hexagonal Cr2N, As-for-N substitution (site 1 of 2), 11.1% As by optB88-vdW → electronic DOS in a window of about ±0.4 eV centered on the Fermi energy 0.952 states/eV per atom
Ag1 Ti1 Zr1 (space group I4mm, tetragonal) by EAM (force field) → shear modulus (VRH average) 28.18 GPa, Hill-averaged Young's modulus 77.44 GPa, second-order elastic constant C11 153.1 GPa, second-order elastic constant C12 67.83 GPa, second-order elastic constant C13 96.25 GPa, second-order elastic constant C33 104.7 GPa
Ba1 Ga1 Pt1(100) surface (space group P4/nmm, tetragonal), 11.6 Å film by TM (remark: doubtful: it includes the strain energy of another functional's geometry) → E_surf 0.83 J/m2
Sn4SbAs2 (space group I-42m), (101) surface, 10.5 Å film by r2SCAN+D3(BJ) → E_surf 0.55 J/m2
Ti3PN (space group Cmcm) by HSE06 hybrid DFT → calculated electronic band gap 0.00 eV
La4 Te7 (space group Cmm2, orthorhombic), neutral Te vacancy (5-fold site), 33-atom cell by r2SCAN meta-GGA → mean radial shift ⟨Δr⟩ of the defect's first neighbours (negative if inward) 0.197 Å, max. displacement of host atoms 0.296 Å
MgZn3S4 (space group P3m1), Bi substituting for S (site 8 of 8), 12.5% Bi by DFT (PBEsol) → calculated energy separation between the highest filled and lowest empty states 0.000 eV
C7 Hf6 Nb1 (space group R-3m, rhombohedral), neutral C vacancy (site 1 of 4), 42-atom cell, from the pure elements by DFT (PBEsol) → defect formation enthalpy ΔHf 0.56 eV
Cs2 Pd1 Te2(010) surface (space group Immm, orthorhombic), 16.4 Å film by DFT-LDA → calculated electronic band gap 0.45 eV
ilmenite-type ZnTiO3 (space group R-3), (10-11) surface, 4.2 Å film by HISS → ionization potential 7.80 eV
Y2Lu2As2SbBi (space group P2/m) by r2SCAN meta-GGA → density 7.839 g/cm^3, mean nearest-neighbour (NN) spacing 2.945 Å, lattice parameter a 7.291 Å, lattice parameter b 4.206 Å, c lattice constant 7.378 Å, conventional-cell β 109.2 deg
Ga1 Ge1 Mn2 (space group I4mm, tetragonal) by MACE-MPA-0 (machine-learned potential) → bulk modulus 105 GPa